Calculated properties

intermetallic Cu3Be (space group No. 123) by G0W0 from r2SCAN => lifetime of electrons at 2 eV by G0W0 13.6 fs, inelastic mean free path of electrons at 2 eV by G0W0 16.2 nm, inelastic mean free path of electrons at 5 eV by G0W0 3.2 nm, lifetime of holes at 2 eV by G0W0 17.8 fs, inelastic mean free path of holes at 2 eV by G0W0 2.9 nm
indium antimonide (In4Sb3) (space group No. 166), start: r²SCAN by G0W0 from r2SCAN => lifetime of electrons at 2 eV by G0W0 11.5 fs, inelastic mean free path of electrons at 2 eV by G0W0 9.3 nm, lifetime of holes at 2 eV by G0W0 4.6 fs, inelastic mean free path of holes at 2 eV by G0W0 3.8 nm, inelastic mean free path of electrons at 5 eV by G0W0 2.9 nm
Cu3AsS2 (space group Imm2) by G0W0 from r2SCAN => lifetime of electrons at 2 eV by G0W0 6.8 fs, inelastic mean free path of electrons at 2 eV by G0W0 4.3 nm, inelastic mean free path of electrons at 5 eV by G0W0 2.1 nm, lifetime of holes at 2 eV by G0W0 2.5 fs, inelastic mean free path of holes at 2 eV by G0W0 0.4 nm
intermetallic SrHg4Cd (space group No. 174), start: r²SCAN by G0W0 from r2SCAN => lifetime of electrons at 2 eV by G0W0 9.0 fs, inelastic mean free path of electrons at 2 eV by G0W0 6.1 nm, lifetime of holes at 2 eV by G0W0 7.0 fs, inelastic mean free path of holes at 2 eV by G0W0 5.2 nm, inelastic mean free path of electrons at 5 eV by G0W0 1.0 nm
scandium tantalum carbide (ScTaC2) (space group No. 166) by G0W0 from r2SCAN => lifetime of electrons at 2 eV by G0W0 16.5 fs, inelastic mean free path of electrons at 2 eV by G0W0 10.8 nm, inelastic mean free path of electrons at 5 eV by G0W0 1.5 nm, lifetime of holes at 2 eV by G0W0 9.2 fs, inelastic mean free path of holes at 2 eV by G0W0 4.7 nm
aluminum boride (AlB2) (space group No. 63) by G0W0 from r2SCAN => lifetime of electrons at 2 eV by G0W0 11.1 fs, inelastic mean free path of electrons at 2 eV by G0W0 10.9 nm, inelastic mean free path of electrons at 5 eV by G0W0 2.6 nm, lifetime of holes at 2 eV by G0W0 10.2 fs, inelastic mean free path of holes at 2 eV by G0W0 7.6 nm
Hf2AuC (space group P63/mmc) by G0W0 from r2SCAN => lifetime of electrons at 2 eV by G0W0 5.2 fs, inelastic mean free path of electrons at 2 eV by G0W0 2.4 nm, inelastic mean free path of electrons at 5 eV by G0W0 0.8 nm, lifetime of holes at 2 eV by G0W0 5.8 fs, inelastic mean free path of holes at 2 eV by G0W0 3.2 nm
intermetallic Ta2WRe (space group No. 123) by G0W0 from r2SCAN => lifetime of electrons at 2 eV by G0W0 30.2 fs, inelastic mean free path of electrons at 2 eV by G0W0 18.5 nm, inelastic mean free path of electrons at 5 eV by G0W0 1.7 nm, lifetime of holes at 2 eV by G0W0 8.1 fs, inelastic mean free path of holes at 2 eV by G0W0 3.3 nm
scandium tantalum sulfide (ScTa2S6) (space group No. 12), start: r²SCAN by G0W0 from r2SCAN => lifetime of electrons at 2 eV by G0W0 1.8 fs, inelastic mean free path of electrons at 2 eV by G0W0 0.4 nm, lifetime of holes at 2 eV by G0W0 5.7 fs, inelastic mean free path of holes at 2 eV by G0W0 2.0 nm, inelastic mean free path of electrons at 5 eV by G0W0 0.5 nm
intermetallic Cu3Zn (space group No. 139) by G0W0 from r2SCAN => lifetime of electrons at 2 eV by G0W0 11.4 fs, inelastic mean free path of electrons at 2 eV by G0W0 16.0 nm, inelastic mean free path of electrons at 5 eV by G0W0 4.3 nm, lifetime of holes at 2 eV by G0W0 25.7 fs, inelastic mean free path of holes at 2 eV by G0W0 5.1 nm
Y2PSe (space group No. 123) by G0W0 from r2SCAN => lifetime of electrons at 2 eV by G0W0 6.3 fs, inelastic mean free path of electrons at 2 eV by G0W0 4.4 nm, inelastic mean free path of electrons at 5 eV by G0W0 1.1 nm, lifetime of holes at 2 eV by G0W0 19.0 fs, inelastic mean free path of holes at 2 eV by G0W0 8.7 nm
intermetallic Ag3Hg (space group No. 221) by G0W0 from r2SCAN => lifetime of electrons at 2 eV by G0W0 12.1 fs, inelastic mean free path of electrons at 2 eV by G0W0 17.1 nm, inelastic mean free path of electrons at 5 eV by G0W0 4.6 nm, lifetime of holes at 2 eV by G0W0 12.6 fs, inelastic mean free path of holes at 2 eV by G0W0 13.6 nm